Calculated properties

When Mo at the Ti position in rutile TiO₂ (charge +1, spin 1/2, about Cs symmetry, nucleus: Ti with 6 O at 1.94 to 2.01 Å, 3.6 Å from the atom with the most spin, mean of 2 alike) is calculated with DD-PBE0 on HSE06 geometries (remark: not checked against measurements; its structure isn't quite that of the measured centre), the quadrupole coupling constant eQV_zz/h for titanium-47 is -17.9 MHz.